Compound  Case  Functional  Remark  Result
gaseous GaBr3(py)  name: tribromo(pyridine)gallium  ωB97M-V//ωB97X-D3(BJ)  -  Br 4p share of the orbital emptied by vertical ionization 100 %; root-mean-square radius of the orbital emptied by vertical ionization 2.4 Å
gaseous RhBr(CO)  name: bromo(carbonyl)rhodium  ωB97M-V//ωB97X-D3(BJ)  -  Br 4p share of the orbital emptied by vertical ionization 81 %; Rh 4d share of the orbital emptied by vertical ionization 14 %; root-mean-square radius of the orbital emptied by vertical ionization 1.8 Å
gaseous Br2  name: bromine  ωB97M-V//ωB97X-D3(BJ)  -  Br 4p share of the orbital emptied by vertical ionization 100 %; root-mean-square radius of the orbital emptied by vertical ionization 1.7 Å
gaseous GeFBr  name: bromofluorogermylene  ωB97M-V//ωB97X-D3(BJ)  -  Br 4p share of the orbital emptied by vertical ionization 54 %; Ge 4s share of the orbital emptied by vertical ionization 21 %; Ge 4p share of the orbital emptied by vertical ionization 15 %; F 2p share of the orbital emptied by vertical ionization 8 %; root-mean-square radius of the orbital emptied by vertical ionization 1.9 Å
gaseous AsF2Br  name: bromodifluoroarsine  ωB97M-V//ωB97X-D3(BJ)  -  Br 4p share of the orbital emptied by vertical ionization 76 %; As 4p share of the orbital emptied by vertical ionization 8 %; As 4s share of the orbital emptied by vertical ionization 8 %; F 2p share of the orbital emptied by vertical ionization 7 %; root-mean-square radius of the orbital emptied by vertical ionization 1.7 Å
gaseous RuBr(CO)3  name: bromotricarbonylruthenium  ωB97M-V//ωB97X-D3(BJ)  -  Br 4p share of the orbital emptied by vertical ionization 49 %; Ru 4d share of the orbital emptied by vertical ionization 38 %; O 2p share of the orbital emptied by vertical ionization 6 %; C 2p share of the orbital emptied by vertical ionization 6 %; root-mean-square radius of the orbital emptied by vertical ionization 2.0 Å
gaseous InBr3(py)  name: tribromo(pyridine)indium  ωB97M-V//ωB97X-D3(BJ)  -  Br 4p share of the orbital emptied by vertical ionization 99 %; root-mean-square radius of the orbital emptied by vertical ionization 1.9 Å
gaseous LaBr3  name: lanthanum tribromide  ωB97M-V//ωB97X-D3(BJ)  -  Br 4p share of the orbital emptied by vertical ionization 97 %; root-mean-square radius of the orbital emptied by vertical ionization 2.2 Å
gaseous CFClBr2  name: dibromochlorofluoromethane  ωB97M-V//ωB97X-D3(BJ)  -  Br 4p share of the orbital emptied by vertical ionization 94 %; Cl 3p share of the orbital emptied by vertical ionization 5 %; root-mean-square radius of the orbital emptied by vertical ionization 2.1 Å
gaseous PdBr  name: palladium monobromide  ωB97M-V//ωB97X-D3(BJ)  -  Br 4p share of the orbital emptied by vertical ionization 85 %; Pd 4d share of the orbital emptied by vertical ionization 14 %; root-mean-square radius of the orbital emptied by vertical ionization 1.6 Å
gaseous SiF2Br2  name: dibromodifluorosilane  ωB97M-V//ωB97X-D3(BJ)  -  Br 4p share of the orbital emptied by vertical ionization 98 %; root-mean-square radius of the orbital emptied by vertical ionization 2.2 Å
gaseous ReO3Br  name: bromotrioxorhenium  ωB97M-V//ωB97X-D3(BJ)  -  Br 4p share of the orbital emptied by vertical ionization 78 %; O 2p share of the orbital emptied by vertical ionization 21 %; root-mean-square radius of the orbital emptied by vertical ionization 1.8 Å
gaseous SF5Br  name: bromopentafluorosulfur  ωB97M-V//ωB97X-D3(BJ)  -  Br 4p share of the orbital emptied by vertical ionization 94 %; F 2p share of the orbital emptied by vertical ionization 5 %; root-mean-square radius of the orbital emptied by vertical ionization 1.3 Å
gaseous PtBr2(CO)2  name: dibromodicarbonylplatinum  ωB97M-V//ωB97X-D3(BJ)  -  Br 4p share of the orbital emptied by vertical ionization 89 %; Pt 5d share of the orbital emptied by vertical ionization 10 %; root-mean-square radius of the orbital emptied by vertical ionization 2.1 Å
gaseous BBr3(py)  name: tribromo(pyridine)boron  ωB97M-V//ωB97X-D3(BJ)  -  Br 4p share of the orbital emptied by vertical ionization 100 %; root-mean-square radius of the orbital emptied by vertical ionization 2.3 Å
gaseous SiF3Br  name: bromotrifluorosilane  ωB97M-V//ωB97X-D3(BJ)  -  Br 4p share of the orbital emptied by vertical ionization 93 %; root-mean-square radius of the orbital emptied by vertical ionization 1.3 Å
gaseous RuBr2(CO)  name: dibromo(carbonyl)ruthenium  ωB97M-V//ωB97X-D3(BJ)  -  Br 4p share of the orbital emptied by vertical ionization 54 %; Ru 4d share of the orbital emptied by vertical ionization 40 %; root-mean-square radius of the orbital emptied by vertical ionization 2.2 Å
gaseous GeBr3  name: tribromogermyl radical  ωB97M-V//ωB97X-D3(BJ)  -  Br 4p share of the orbital emptied by vertical ionization 52 %; Ge 4p share of the orbital emptied by vertical ionization 24 %; Ge 4s share of the orbital emptied by vertical ionization 21 %; root-mean-square radius of the orbital emptied by vertical ionization 2.2 Å
gaseous CoBr3  name: cobalt tribromide  ωB97M-V//ωB97X-D3(BJ)  -  Br 4p share of the orbital emptied by vertical ionization 100 %; root-mean-square radius of the orbital emptied by vertical ionization 2.5 Å
gaseous FeOBr  name: bromooxoiron  ωB97M-V//ωB97X-D3(BJ)  spin-contaminated  Br 4p share of the orbital emptied by vertical ionization 89 %; Fe 3d share of the orbital emptied by vertical ionization 7 %; root-mean-square radius of the orbital emptied by vertical ionization 1.5 Å
gaseous GeF3Br  name: bromotrifluorogermane  ωB97M-V//ωB97X-D3(BJ)  -  Br 4p share of the orbital emptied by vertical ionization 94 %; root-mean-square radius of the orbital emptied by vertical ionization 1.3 Å
gaseous HOBr  name: hypobromous acid  ωB97M-V//ωB97X-D3(BJ)  -  Br 4p share of the orbital emptied by vertical ionization 67 %; O 2p share of the orbital emptied by vertical ionization 32 %; root-mean-square radius of the orbital emptied by vertical ionization 1.4 Å
gaseous NBr3  name: nitrogen tribromide  ωB97M-V//ωB97X-D3(BJ)  -  Br 4p share of the orbital emptied by vertical ionization 58 %; N 2p share of the orbital emptied by vertical ionization 34 %; N 2s share of the orbital emptied by vertical ionization 6 %; root-mean-square radius of the orbital emptied by vertical ionization 1.9 Å
gaseous GeF2Br2  name: dibromodifluorogermane  ωB97M-V//ωB97X-D3(BJ)  -  Br 4p share of the orbital emptied by vertical ionization 99 %; root-mean-square radius of the orbital emptied by vertical ionization 2.2 Å
gaseous LuBr3  name: lutetium tribromide  ωB97M-V//ωB97X-D3(BJ)  -  Br 4p share of the orbital emptied by vertical ionization 99 %; root-mean-square radius of the orbital emptied by vertical ionization 2.8 Å
gaseous PtBr2(CO)  name: dibromo(carbonyl)platinum  ωB97M-V//ωB97X-D3(BJ)  -  Br 4p share of the orbital emptied by vertical ionization 70 %; Pt 5d share of the orbital emptied by vertical ionization 30 %; root-mean-square radius of the orbital emptied by vertical ionization 2.3 Å
gaseous AlF2Br  name: bromodifluoroaluminium  ωB97M-V//ωB97X-D3(BJ)  -  Br 4p share of the orbital emptied by vertical ionization 94 %; root-mean-square radius of the orbital emptied by vertical ionization 1.3 Å